1. isolated W atom on substrate-free single-layer h-BN with a 21.8° misorientation tilt boundary of pentagons and heptagons having homonuclear B-B bonds: rev-vdW-DF2 on r2SCAN+rVV10 geometries (remark: the same calculation in r2SCAN+rVV10 missed its lab check) binding energy at the most stable site, relative to the free atom (positive = bound) 1.03 eV, energy of the transition state for crossing the sheet, with the free atom as zero -0.04 eV, energy relative to an adatom on the pristine sheet at its deepest site -0.68 eV, transition-state energy for passing through the sheet, relative to an adatom on the pristine sheet 0.31 eV
2. single Ni adatom on a free-standing pristine GaS monolayer: HSE06+rVV10 on r2SCAN+rVV10 geometries (remark: the same calculation in r2SCAN+rVV10 missed its lab check) binding energy at the most stable site, relative to the free atom (positive = bound) 3.03 eV, energy of the transition state for crossing the sheet, with the free atom as zero -1.31 eV
3. one Na atom on free-standing monolayer h-BN with a single B vacancy, at 6% biaxial tension: r2SCAN+rVV10 (remark: this method missed its lab check) binding energy at the most stable site, relative to the free atom (positive = bound) 3.96 eV, energy of the transition state for crossing the sheet, with the free atom as zero -2.42 eV, ΔE at the most stable site vs. bulk Na -2.82 eV, transition-state energy for passing through the sheet, relative to bulk Na -1.29 eV, energy relative to an adatom on the pristine sheet at its deepest site -3.81 eV, transition-state energy for passing through the sheet, relative to an adatom on the pristine sheet -2.28 eV
4. single Pb atom on unsupported graphene with a 5-7-7-5 Stone-Wales defect: RPBE on r2SCAN+rVV10 geometries (remark: the same calculation in r2SCAN+rVV10 missed its lab check) binding energy at the most stable site, relative to the free atom (positive = bound) 0.58 eV, energy of the transition state for crossing the sheet, with the free atom as zero 7.90 eV, energy relative to an adatom on the pristine sheet at its deepest site -0.61 eV, transition-state energy for passing through the sheet, relative to an adatom on the pristine sheet 7.87 eV
5. single Pb atom on free-standing monolayer 1H-MoS$_2$ with a V_MoS6 vacancy complex (one Mo and its six S neighbours missing): RPBE on r2SCAN+rVV10 geometries (remark: the same calculation in r2SCAN+rVV10 missed its lab check; the empty opening is metastable) binding energy at the most stable site, relative to the free atom (positive = bound) 5.91 eV, energy relative to an adatom on the pristine sheet at its deepest site -5.31 eV
6. one Ag atom on free-standing graphene with a divacancy whose 4 rim atoms each carry one H: HSE06+rVV10 on r2SCAN+rVV10 geometries (remark: the same calculation in r2SCAN+rVV10 missed its lab check) binding energy at the most stable site, relative to the free atom (positive = bound) 0.31 eV, energy of the transition state for crossing the sheet, with the free atom as zero 2.25 eV, energy relative to an adatom on the pristine sheet at its deepest site -0.14 eV, transition-state energy for passing through the sheet, relative to an adatom on the pristine sheet 2.43 eV
7. one Mo atom on suspended single-layer 1H-WS$_2$ with two adjacent S2 double vacancies, each an empty column: rev-vdW-DF2 on r2SCAN+rVV10 geometries (remark: the same calculation in r2SCAN+rVV10 missed its lab check) binding energy at the most stable site, relative to the free atom (positive = bound) 4.87 eV, energy of the transition state for crossing the sheet, with the free atom as zero -2.67 eV, energy relative to an adatom on the pristine sheet at its deepest site -3.89 eV, transition-state energy for passing through the sheet, relative to an adatom on the pristine sheet -1.69 eV
8. cubic copper (Cu) (space group Fm$\bar{3}$m), Al-Ti complex formed by replacing two Cu atoms with one Al and one Ti, 108-site supercell, pair separation 4.41 Å, lattice-site separation 4.37 Å, 2 common host neighbors: PBEsol on rescaled r2SCAN geometries (remark: the same calculation in r2SCAN missed its lab check on indium's pairs in Cu and Ag) E$_{bind}$ (> 0 attractive, < 0 repulsive) 0.003 eV
9. cubic iridium (Ir) (space group Fm$\bar{3}$m), Ti on one Ir site paired with O displaced from the center of a second, vacant Ir site, 108-site cell, d$_{pair}$ = 4.56 Å, site-to-site distance 3.85 Å, no host neighbors in common, CN(O–Ir) = 3: PBEsol on rescaled r2SCAN geometries (remark: the same calculation in r2SCAN missed its lab check on indium's pairs in Cu and Ag; may include binding to the vacancy beside O; the interaction reaches far, so further shells and periodic images may matter) E$_{bind}$ (> 0 attractive, < 0 repulsive) -0.158 eV
10. isolated Cd atom on unsupported graphene with a divacancy whose rim has 4 C sites occupied by N: r2SCAN+rVV10 (remark: this method missed its lab check) binding energy at the most stable site, relative to the free atom (positive = bound) 2.09 eV, energy of the transition state for crossing the sheet, with the free atom as zero -1.37 eV, ΔE at the most stable site vs. bulk Cd -0.77 eV, transition-state energy for passing through the sheet, relative to bulk Cd -0.04 eV, energy relative to an adatom on the pristine sheet at its deepest site -1.92 eV, transition-state energy for passing through the sheet, relative to an adatom on the pristine sheet -1.20 eV
11. one Ru atom on free-standing monolayer h-BN with a 21.8° tilt boundary of pentagons and heptagons, with N-N bonds: r2SCAN+rVV10 (remark: this method missed its lab check) binding energy at the most stable site, relative to the free atom (positive = bound) 1.89 eV, ΔE at the most stable site vs. bulk Ru 4.78 eV, energy relative to an adatom on the pristine sheet at its deepest site -1.00 eV
12. single Ta atom on S-deficient freestanding monolayer 1H-MoS$_2$, two neighbouring S atoms removed from the top surface: rev-vdW-DF2 on r2SCAN+rVV10 geometries (remark: the same calculation in r2SCAN+rVV10 missed its lab check; a lower state that displaces an atom of the sheet isn't counted) binding energy at the most stable site, relative to the free atom (positive = bound) 7.04 eV, energy relative to an adatom on the pristine sheet at its deepest site -3.87 eV
13. one Ru atom on free-standing pristine monolayer GaS: HSE06+rVV10 on r2SCAN+rVV10 geometries (remark: the same calculation in r2SCAN+rVV10 missed its lab check) binding energy at the most stable site, relative to the free atom (positive = bound) 4.75 eV
14. Ga/1T-SnS$_2$ monolayer with one upper-face S monovacancy (one Ga atom, no substrate): r2SCAN+rVV10 (remark: this method missed its lab check) binding energy at the most stable site, relative to the free atom (positive = bound) 3.30 eV, energy of the transition state for crossing the sheet, with the free atom as zero -1.58 eV, ΔE at the most stable site vs. bulk Ga -0.27 eV, transition-state energy for passing through the sheet, relative to bulk Ga 1.45 eV, energy relative to an adatom on the pristine sheet at its deepest site -1.05 eV, transition-state energy for passing through the sheet, relative to an adatom on the pristine sheet 0.67 eV
15. one Cr atom on free-standing monolayer 1T-ZrS2 with two S vacancies, one in each face and as close as they can be: RPBE on r2SCAN+rVV10 geometries (remark: the same calculation in r2SCAN+rVV10 missed its lab check; the empty opening is metastable) binding energy at the most stable site, relative to the free atom (positive = bound) 2.25 eV, energy of the transition state for crossing the sheet, with the free atom as zero -1.10 eV, energy relative to an adatom on the pristine sheet at its deepest site 0.23 eV, transition-state energy for passing through the sheet, relative to an adatom on the pristine sheet 1.37 eV
16. one W atom on free-standing monolayer 1T-PtSe2 with two Se vacancies, one in each face and as close as they can be: RPBE on r2SCAN+rVV10 geometries (remark: the same calculation in r2SCAN+rVV10 missed its lab check; a lower state that displaces an atom of the sheet isn't counted) binding energy at the most stable site, relative to the free atom (positive = bound) 5.23 eV